Q: What does HSE06+D3 give for CB4Cl6O in R3m (at 1 GPa)?
A: The calculated band gap is 5.3 eV.

Task: estimate the PET-MAD-S 1.6 (machine-learned potential) result for Ga6AlP3As4 in Imm2.
Answer: bulk modulus 69 GPa

Task: estimate the HSE06 result for CsNa2P in R3m (on the lattice of CsNa2As).
Answer: mean distance to the nearest neighbour 3.095 Å and mean distance from the P site to its 6 nearest neighbours 2.984 Å

Q: What does HSE06 give for Ba3Nb2HfO9 in P-3m1 (remark: doubtful: it includes the strain energy of another functional's geometry)?
A: The formation energy is -3.1 eV per atom.

Task: estimate the PET-MAD-S 1.6 (machine-learned potential) result for In2Pd6B in Fm-3m.
Answer: longitudinal speed of sound in a polycrystal 4.534 km/s, transverse speed of sound in a polycrystal 2.209 km/s and elastic Debye temperature 298.7 K

Q: What does PBEsol+SOC give for UIrGe2 in Immm (remark: doubtful)?
A: The net magnetic moment is 0.3 μB per atom.

Q: What does PBEsol give for Au9ZnGa2 in P4/mmm?
A: The extinction coefficient at 193 nm is 1.783.

Task: estimate the RPA@r2SCAN result for PdAuGa2 in P4/mmm.
Answer: formation energy -0.3 eV per atom

Q: What does MACE-MPA-0 (machine-learned potential) give for TiRh3 in P6_3/mmc?
A: The formation energy is -0.6 eV per atom.

Q: What does RPA@r2SCAN give for MgSn in Pm-3m (remark: doubtful: it includes the strain energy of another functional's geometry)?
A: The formation energy is -0.1 eV per atom.

Task: estimate the MACE-MPA-0+D3(BJ) (machine-learned potential) result for tetragonal CHN in I4mm (at 2 GPa).
Answer: volume 10 Å³ per atom

Q: What does MS1 give for Ba2MnB2O6 in C2/m (spins alternating (001) planes)?
A: The net magnetic moment is 0.0 μB per atom.

Task: estimate the r2SCAN result for Rb2UF6 in P-62m.
Answer: shear modulus (Hill average) 21.89 GPa, Young's modulus (Hill average) 57.30 GPa, elastic constant C11 75.80 GPa, elastic constant C12 38.32 GPa, elastic constant C13 24.39 GPa and elastic constant C33 129.0 GPa

Task: estimate the r2SCAN result for Cu2SrSnSe4 in I-42m.
Answer: density 5.350 g/cm³, mean distance to the nearest neighbour 2.587 Å, lattice constant a 6.730 Å, lattice constant c 8.900 Å and mean distance from the Cu site to its 4 nearest neighbours 2.507 Å

Task: estimate the r2SCAN+D3(BJ) result for TiSHCl in R3m.
Answer: hole mass (harmonic mean over directions) 1.085 m_e

Task: estimate the PBEsol result for hexagonal K3Bi in P6_3/mmc (at 2 GPa).
Answer: lowest optical phonon at the zone centre (negative if imaginary) 26.64 cm⁻¹